DFT results

LiZnVS$_4$ in I$\bar{4}$ | HSE06 | computed minimum direct energy gap: 2.26 eV
LiBiPd2O4 in P4/nmm | r2SCAN | wave-like tunneling fraction of the lattice thermal conductivity at 300 K from the Boltzmann transport equation with r2SCAN: 1 % | ratio of largest to smallest principal lattice thermal conductivity at 300 K from the phonon Boltzmann equation at the r²SCAN level: 2.23 | r2SCAN BTE phonon thermal conductivity κ$_{ph}$ in the direction of poorest heat conduction at 300 K: 7.24 W/(m K) | ⟨Γ/ω⟩ (phonon BTE, r2SCAN, 300 K): 0.8 % | largest eigenvalue of κ$_{lat}$ (r2SCAN, phonon BTE, T = 300 K): 16.13 W/(m K) | phonon mean free path at 50% cumulative lattice thermal conductivity at 300 K (BTE, r2SCAN): 114.7 nm
PbInTe$_2$ in R$\bar{3}$m | PBEsol | logarithmic average phonon frequency ω$_{log}$: 7.5 meV | intrinsic London penetration depth: 59 nm | ξ$_0$ (clean limit): 164 nm | superconducting gap variation over the Fermi surface: 7 % | product λ⟨ω²⟩ of EPC constant and mean square phonon frequency: 60 meV²
SrCaPd$_2$ in Fm$\bar{3}$m | r2SCAN | density ρ: 6.01 g/cm³ | ΔE vs. competing phases: 70 meV per atom | crystal binding energy relative to isolated atoms: 3.59 eV atom⁻¹ | total density of states (TDOS) at E$_F$: 0.34 per eV per atom
Ca$_2$Ga$_3$Al in P$\bar{6}$m2 | r2SCAN | E$_f$: -0.51 eV atom⁻¹
NaZn$_2$InTe$_4$ in I$\bar{4}$2m | r2SCAN+rVV10 (remark: without LO-TO splitting) | ω$_{max}$(Γ): 216 cm^-1
Rb$_3$AsSe$_4$ in R3c | r2SCAN | mean atomic volume: 35.4 Å^3/atom
Zr2SnO6 in P312 | r2SCAN | net magnetic moment μ: 0.00 μB per atom